Calculated properties

formula & space group & case & theory & remark & result \\
\hline
two-step thermal ALD cycle (Ni(EtCp)2 / SiH$_{3}$CH$_{3}$) depositing NiSi$_{2}$ on Si-terminated NiSi$_{2}$(111) & - & doses: 10 Pa for 2 s then 100 Pa for 10 s, with 5 s purges & a mean-field microkinetic model on r²SCAN+rVV10//rev-vdW-DF2 (worse than guessing on published processes) & this model missed its lab check; growth from the precursor alone may be false; the model has no sink for the precursor's carbon, so any that stays limits growth; saturation is unsure, as dense layers rebuild the surface; no growth of NiSi2, with solid SiC favoured; that may be false, as this functional puts deposition too far uphill & net Ni growth per cycle at 300 °C 0.068 atoms/nm²; net Si growth per cycle at 300 °C 0.14 atoms/nm² \\
reaction Ir(MeCp)(cod)* → Ir(cyclo[CCH2CH2CHCHCH2CH2CH])(MeCp)* + H* on Ir(111) precovered with 3.7 NH per nm² & - & 1.61 nm² cell, cod: 1,5-cyclooctadiene & optB88-vdW//rev-vdW-DF2 & the same calculation in rev-vdW-DF2 missed its lab check on clean surfaces' barriers; the layer has a lower arrangement that the search missed; the search may have missed a lower arrangement of the layer; it binds differently on the clean surface; the clean surface's value is doubtful & transition-state destabilization relative to the clean surface, both energies referenced to the gas (positive = less stable) 0.70 eV \\
SiH$_{3}$CH$_{3}$* → CH$_{3}$* + SiH$_{3}$* step on a mixed Ru/Si-terminated CsCl-type RuSi(110) slab carrying 14.4 extra Si atoms per nm² & - & simulation cell of 0.97 nm² in the surface plane & rev-vdW-DF2 & - & C–Si distance in the transition state, breaking bond 2.25 Å; magnitude of the imaginary vibrational wavenumber at the saddle point, slab kept rigid 297 cm⁻¹; total net Bader charge of the adsorbed species in the TS geometry -0.24 e; ΔZPE‡ (forward) -0.05 eV \\
hydroxylated monoclinic HfO2(-111), with 2.3 terminal OH, 2.3 bridging OH and 2.3 H2O per nm² & - & reaction O-H* + SiCl4 → O-SiCl3* + HCl (first ligand exchange), 1.31 nm² cell & HSE06-D3(BJ)//r²SCAN+rVV10 & not checked against measurements; other bonds change too & reaction energy from separated reactants to separated products -0.56 eV \\
α-quartz SiO2(0001) with 9.7 geminal silanols per nm², after 9.7 exchanges per nm² of OH for Cl & - & one impact of a neutral 50 eV Ar atom, incident along the normal, aimed at a point 0.1 Å from the highest Si atom, on a line that passes 1.31 Å from Cl 1.5 Å above the top and 0.10 Å from Si at the top, slab at 0 K, at the moment of the greatest force on the projectile & RPBE on r²SCAN geometries & not checked against measurements; one trajectory, not a mean & potential energy U, with U = 0 for the slab at rest and the projectile infinitely far away 18.40 eV \\
(Mg, Nb):HfO$_{2}$, antipolar orthorhombic Pbca, Mg/(all cations) = 6.25%, Nb/(all cations) = 12.5% & - & relaxed lattice parameters and positions (zero stress), one Hf$_{26}$Nb$_{4}$Mg$_{2}$O$_{64}$ SQS, no configurational averaging & DFT (r2SCAN) & not checked against measurements & relative energy with respect to the ferroelectric Pca2_1 phase -8.4 meV per formula unit \\
3C-GaP & - & ($\mathrm{Va_{Ga}}$–$\mathrm{S_{P}}$) defect complex, charge 0, spin 1, about C3v symmetry, nucleus: P with 4 Ga at 2.36 to 2.38 Å, 3.93 Å from the atom with the most spin, mean of 6 alike & hybrid DFT (HSE06) & the isotropic part lacks core polarization & isotropic ³¹P hyperfine coupling constant 14.2 MHz; dipolar ³¹P hyperfine coupling T (A∥ = A$_{iso}$ + 2T) 8.06 MHz \\
polar o-ZrO$_{2}$ co-doped on the cation sublattice with Sc (6.25%) and V (6.25%) & - & no applied stress, Zr$_{28}$Sc$_{2}$V$_{2}$O$_{64}$ quasirandom supercell (one configuration), homogeneous reversal via polar-spacer layer interchange & r²SCAN+rVV10 & this method missed its lab check; real films switch at far lower fields & forward-switching intrinsic E$_{c}$, from the steepest gradient of the energy–polarization path 5.3 MV/cm; intrinsic switching field from the maximum slope of the energy path, backward 6.7 MV/cm \\
MoP & P$\bar{6}$m2, No. 187 & chlorine diffusing interstitially, chlorine kicking out lattice P, top saddle of the three-dimensional diffusion network, Cl next to 3 P and 4 Mo, host P pushed off their sites & DFT (r2SCAN) & - & lower local-mode energy ħω_⊥ of chlorine transverse to the path (frozen host) 40 meV; higher vibrational energy ħω of Cl perpendicular to the migration path (host atoms fixed) 63 meV \\
non-crystalline HfO$_{2}$ layer over a non-crystalline InGaZn$_{4}$O$_{7}$ underlayer & - & O atom (bonded to 1 H at 0.98 Å, 1 Ga at 1.87 Å, 1 Zn at 2.22 Å and 1 In at 2.30 Å; bonded to the added H; 2.3 Å into the amorphous InGaZn4O7 from the interface) at a Zn vacancy with added H (charge +2; spin moment 1 μB; 2.5 Å into the amorphous InGaZn4O7 from the interface) in a stack & PBEsol ΔSCF on HSE06 geometries & atoms' shifts narrowly missed their lab check; one small model of the interface; the mean of any spin-split line; includes a wider rearrangement of the stack; atoms move off their sites; the passivant doesn't stay bonded at the defect & ΔBE (O 1s, same atom, with defect minus without) 1.47 eV \\
deprotonation of [Ru(SO$_{4}$)(H$_{2}$O)$_{5}$] to [Ru(SO$_{4}$)(OH)(H$_{2}$O)$_{4}$]⁻ and H⁺ in aqueous solution & - & ligand, in any protonation state: sulfate & r²SCAN-D4/SMD//B3LYP-D4 with 12 explicit outer waters & the same calculation in ωB97M-V/SMD missed its lab check; the method's mean absolute error on like measurements is 2.6 log units & dissociation constant (pKa, 25 °C) 6.3 \\
bare α-Al2O3(0001) & - & Cl atom (in BCl2; bonded to B) of the adsorbed product of the step BCl3 → BCl2* + Cl*, coverage 0.73 per nm² & HSE06 ΔSCF on r²SCAN+rVV10 geometries & its lab check passed, but had no case like this; the product may have lower forms & Cl 2p3/2 core-level binding energy (CLBE, from the surface's pre-adsorption vacuum level, aligned to one measured peak) 206.79 eV \\